Calculated properties

DFT (r2SCAN) predicts that a MoSiC2(11-20) slab (P63mc, #186) (film thickness 7.7 Å) has a WF of 4.59 eV. DFT (PBEsol) predicts that the (11-20) surface of nickeline (NiAs) (P63/mmc) (9.1 Å film) has a WF of 4.93 eV. DFT (PBE) predicts that a thin film exposing the (10-10) face of Al (aluminum) (with a thickness of about 7 Å) has a WF of 4.20 eV. DFT-LDA predicts that a Ti2CN(11-20) slab (R-3m, #166) (film thickness 7.5 Å) has a WF of 3.73 eV.